Simulation summary

Calculations on GaAlS3 (Cc) with r²SCAN yield an electron mass (at 2° from the normal to the ab plane) of 0.35 m_e and an electron mass (across that direction) of 0.52 m_e.
With r²SCAN, we obtain for P1 Rh1 Te1 (Pbca) an electron mass (along b) of 0.57 m_e, an electron mass (along c) of 1.8 m_e and an electron mass (along a) of 2.0 m_e.
Calculations on Ba1 Ge1 S4 Sr1 (P21/m) with r2SCAN+rVV10 yield an electron mass (along b) of 0.62 m_e, an electron mass (at 4° from c) of 1.5 m_e and an electron mass (at 4° from the normal to the bc plane) of 3.0 m_e.
Calculations on Gd1 P5 (P21/m) with r²SCAN yield an electron mass (at 16° from [101]) of 0.35 m_e, an electron mass (at 11° from [10−1]) of 0.52 m_e and an electron mass (along b) of 1.1 m_e.
Calculations on KAg2RhCl6 (R-3) with r2SCAN+rVV10 yield an electron mass (in the ab plane) of 9.0 m_e and an electron mass (along c) of 9.1 m_e.
With r²SCAN, we obtain for F2 H1 Na1 (R-3m) an electron mass (in the ab plane) of 0.63 m_e and an electron mass (along c) of 0.63 m_e.
Calculations on Bi2ScO4I (P4/mmm) with r²SCAN yield an electron mass (in the ab plane) of 0.20 m_e and an electron mass (along c) of 0.41 m_e.
With r2SCAN+U, we obtain for Ca1 Mn1 O7 P2 (P21/c) an electron mass (at 13° from [101]) of 0.48 m_e, an electron mass (along b) of 0.53 m_e and an electron mass (along [10−1]) of 0.56 m_e.
With r²SCAN, we obtain for As2 O7 Ti1 (C2/c) an electron mass (at 10° from c) of 1.0 m_e, an electron mass (at 10° from the normal to the bc plane) of 2.2 m_e and an electron mass (along b) of 2.7 m_e.
Calculations on La2 O5 Te1 (P21/c) with r²SCAN yield an electron mass (along c) of 1.4 m_e, an electron mass (normal to the bc plane) of 3.3 m_e and an electron mass (along b) of 3.9 m_e.
With r²SCAN, we obtain for Al5 As3 Se3 (Pmm2) an electron mass (along a) of 0.28 m_e, an electron mass (along b) of 0.47 m_e and an electron mass (along c) of 0.49 m_e.
With r²SCAN, we obtain for O6 Ti2 Zr1 (P1) an electron mass (along a) of 3.1 m_e.
Calculations on Al1 In2 Sb1 Se6 (C2/c) with r2SCAN+rVV10 yield an electron mass (along c) of 0.31 m_e, an electron mass (along b) of 0.33 m_e and an electron mass (normal to the bc plane) of 6.0 m_e.
With r2SCAN+rVV10, we obtain for Cl8 H2 K1 Ta1 (P-1) an electron mass (at 18° from [1−1−1]) of 3.9 m_e, an electron mass (at 11° from [111]) of 5.5 m_e and an electron mass (at 10° from [01−1]) of 6.9 m_e.
Calculations on SrSiS3 (P21/c) with r2SCAN+rVV10 yield an electron mass (at 8° from a) of 1.4 m_e, an electron mass (along b) of 2.1 m_e and an electron mass (at 8° from the normal to the ab plane) of 3.9 m_e.
With r2SCAN+rVV10, we obtain for C8H12Br4 (P21/c) an electron mass (at 14° from the normal to the bc plane) of 1.4 m_e, an electron mass (at 14° from c) of 2.3 m_e and an electron mass (along b) of 4.4 m_e.